{"formula": "orthorhombic Al3Ga2Pt3Si", "sg": "No. 44", "case": "wavelength: 532, thickness: 10", "xc": "DFT-PBEsol", "chroma C*": 48, "share of sunlight that a flat surface absorbs [%]": 25, "transmittance of daylight through a film 10 nm thick [%]": 63, "width of the hyperbolic range of photon energy [eV]": 0.00, "contrast of the reflectance between polarisations at 532 nm [points]": 3}
{"formula": "trigonal Be5Sb2Br4", "sg": "No. 157", "xc": "hybrid DFT (HSE06)", "theoretical band gap [eV]": 2.97}